Crystal, Case, Method, Remark, Result
substitutional F on the O site in amorphous In-Ga-O (In:Ga = 3:1), "O site, d(Ga–O) = 1.84, 1.88 Å and d(In–O) = 2.18 Å in the defect-free cell", HSE06 (relaxed in HSE06), a learned potential made the glass; not checked against measurements; one site in one model, E_c − ε(+/-) -0.80 eV
α-cristobalite SiO2(101) slab bearing 4.9 single silanols (≡Si-OH) per square nanometer of surface, "band of the O-H stretch of weakly hydrogen-bonded OH bonded to Si (one mode per cell) at the reacting site before the step O-H* + GaMe3 → O-GaMe2* + CH4, 1.6 nm² surface cell", rev-vdW-DF2, -, mean internuclear distance r of the bonds taking part in the stretch 0.981 Å
4H-carborundum, "Ag-for-Si substitution, Si_h site, net magnetic moment 2 μB when the charge is -1 and 1 μB when it is -2", HISS, the spin is unsure; this method missed its lab check, ε(-/2-) − E_v 2.29 eV; E_c − ε(-/2-) 1.39 eV
clean Al(111), "C atom (in C8H10O2Ru; bonded to 2 H, C and Ru; one of 2 alike) of the adsorbed product of the step Ru(dmbd)(CO)3 → Ru(dmbd)(CO)2* + CO* (dmbd = 2,3-dimethylbutadiene), θ = 0.91 nm⁻²", r2SCAN ΔSCF on r2SCAN+rVV10 geometries, "its lab check passed, but had no case like this; the product may have lower forms", "C 1s binding energy (referenced to the Fermi level, calibrated to one measured line) 284.21 eV"